formula & space group & system & theory & remark & result & lab value \\
\hline
Sr$_{15}$LaAcHf$_{15}$O$_{48}$ & #1 & - & r2SCAN0 & - & formation energy -3.67 eV/atom & - \\
CsScWO$_3$F$_4$ & #1 & - & r2SCAN+rVV10 & - & formation energy -3.26 eV/atom & - \\
tantalum(V) oxide & #62 & - & DFT-HSE06 & - & calculated band gap 4.61 eV & Ta2O5 (phase not stated): band gap 4.1 eV (approximate value) \\
BaThW$_4$Si$_4$C$_2$ & #123 & - & DFT-r2SCAN & - & calculated band gap 0.00 eV & - \\
ruthenium monosilicide & #62 & - & r2SCAN+rVV10 & - & bulk modulus 243 GPa & - \\
BaPtAu$_4$ & #191 & - & DFT-r2SCAN & - & volume 21.6 Å³/atom & - \\
lead metasilicate & #15 & - & r2SCAN+rVV10 & - & shear modulus 34 GPa; Young's modulus 89 GPa & PbSiO3 (amorphous): Young's modulus 44.08 GPa \\
Co$_5$Pt$_4$ & #123 & - & DFT-r2SCAN & - & volume 13.1 Å³/atom & - \\
Bi3SBr7 & P3m1 & - & r2SCAN+D4 & - & shear modulus 8 GPa; Young's modulus 20 GPa & - \\
Lu$_{17}$Ga$_{18}$ZrO$_{53}$N & #156 & - & DFT-r2SCAN & - & density 8.05 g/cm³; energy above competing phases 26 meV/atom; cohesive energy 6.08 eV/atom & - \\
Hf$_4$C$_2$N & #12 & neutral vacant N site, N-rich chemical potentials & DFT-r2SCAN & - & formation energy 3.22 eV & - \\
titanium(IV) nitride & #166 & - & DFT-r2SCAN & - & formation energy -1.52 eV/atom & - \\
Ti$_3$V$_5$Co$_8$Cu$_3$Si$_8$ (121) surface & #25 & treated as non-magnetic & DFT-r2SCAN & may be polar & surface energy 2.48 J/m2 & - \\
MgPdTe & F-43m & (100) surface & DFT-r2SCAN & - & adsorption energy of whole H2 in r2SCAN -0.14 eV & - \\
SrLaBiTe & #216 & - & DFT-HSE06 & - & calculated least direct gap 0.71 eV; calculated band gap with spin-orbit coupling 0.22 eV & - \\
BaAg$_2$TiS$_4$ & #23 & - & DD-r2SCANH with spin-orbit coupling & - & calculated band gap 1.42 eV & - \\
KHf2S4 & P21/m & - & DFT-r2SCAN & - & surface energy of the lowest termination of the easiest face 0.20 J/m² & - \\
Ba3V6O17(O2) & P1 & - & G0W0 with spin-orbit coupling & - & calculated band gap 4.82 eV & - \\
Ba$_2$CuP & #194 & - & r2SCAN+rVV10 & - & volume 32.9 Å³/atom & - \\
Pd8AuZn2 & C2/m & (010) surface & DFT-r2SCAN & - & surface energy 1.61 J/m2 & - \\
ZnSiTeO$_6$ & #102 & - & DFT-r2SCAN & - & shear modulus 121 GPa; Young's modulus 309 GPa & - \\
MnRuGa2 & Fm-3m & - & DFT-r2SCAN & - & magnetic moment 0.87 μB/atom & - \\
InGaAs$_2$ & #216 & - & r2SCAN+rVV10 & - & density 5.48 g/cm³; energy above competing phases 34 meV/atom; cohesive energy 3.31 eV/atom & - \\
filled skutterudite ThFe$_4$P$_{12}$ & - & - & DFT-PBEsol & - & formation energy -0.81 eV/atom & - \\
Ca5Ge2Po2 & I41/acd & - & DFT-r2SCAN & - & magnetic moment 0.00 μB/atom & - \\
AgHgTeI (001) surface & #51 & - & r2SCAN+rVV10 & - & ionization potential 6.03 eV & - \\
Cd7InP16 & P1 & - & r2SCANh & - & calculated band gap 0.80 eV & - \\
HfZrAl19B42 & Pm & - & DFT-r2SCAN & - & density 3.76 g/cm³; energy above competing phases 47 meV/atom; cohesive energy 5.51 eV/atom; states at Fermi level 0.14 per eV per atom & - \\
Mg$_{23}$OsMo$_8$O$_{48}$ & #1 & - & DFT-HSE06 & - & calculated band gap 2.00 eV & - \\
PbCdTeO$_6$ & #163 & - & DFT-r2SCAN & - & formation energy -1.05 eV/atom & - \\
Y6Ta5C11 & R-3m & - & DFT-r2SCAN & - & bulk modulus 209 GPa & - \\
InTe2 & P-3m1 & - & r2SCAN+rVV10 & - & shear modulus 15 GPa; Young's modulus 40 GPa & - \\